Simulation summary

1. ordered MnAl0.75Ga0.25Ge in I4mm, tetragonal: PBEsol+SOC density of states within about 0.4 eV of the Fermi level 0.522 states/eV per atom, largest spin moment on one atom 2.136 μB, largest orbital moment on one atom, in size 0.024 μB
2. Ba2La2O2SeS2 in C2/m, monoclinic: HSE06 shear modulus (Hill average) 19.92 GPa, Young's modulus (Hill average) 50.85 GPa, highest zone-centre vibration of the computed cell 521.8 cm⁻¹, energy of mixing from Ba2La2O2S3 and Ba2La2O2Se3 in the C2/m structure 17.63 meV/atom, Poisson's ratio (Hill average) 0.276, longitudinal speed of sound in a polycrystal 3.617 km/s
3. wurtzite ZnS: PBEsol+D3 calculated band gap 2.6 eV; vs measured: band gap 3.91 eV (2H, 2 K, gap at Gamma)
4. ordered Mg0.75Cd0.25O in Imm2, orthorhombic: AM05 calculated smallest direct gap 2.089 eV